DFT results

At the r2SCAN level, AlAuC2Ti4 (space group P-6m2, #187) shows a total spin moment (SOC included) of 0.39 μB per formula unit.

At the r2SCAN level, CeGePt (space group Pmmn, #59) shows a total spin moment (SOC included) of 0.44 μB per formula unit.

At the r2SCAN level, U6Co (space group I4/mcm) shows a total spin moment (SOC included) of 1.61 μB per formula unit.

At the r2SCAN level, O6PuSr3 (space group R-3, #148) shows a total spin moment (SOC included) of 0.93 μB per formula unit.

According to r2SCAN, Ba20IrO48Ru11 (space group Pm, #6) has a total spin moment (SOC included) of 1.09 μB per formula unit.

At the r2SCAN+U level, MgNi2O6Sb (space group R3, #146) shows a total spin moment (SOC included) of 3.00 μB per formula unit.

According to r2SCAN, Ti6TaSn3 (space group P21/m) has a total spin moment (SOC included) of 0.58 μB per formula unit.

At the r2SCAN level, BaO6SbTe (space group P312, #149) shows a total spin moment (SOC included) of 0.63 μB per formula unit.

According to r2SCAN, Sc5Sn (space group Cmmm, #65) has a total spin moment (SOC included) of 2.79 μB per formula unit.

According to r2SCAN, CeK3Np2O9 (space group Cm, #8) has a total spin moment (SOC included) of 0.90 μB per formula unit.

At the r2SCAN+rVV10 level, K2LiPa3S8 (space group Cm) shows a total spin moment (SOC included) of 1.78 μB per formula unit.

According to r2SCAN+rVV10, CsRb2Np3S8 (space group R3m) has a total spin moment (SOC included) of 2.86 μB per formula unit.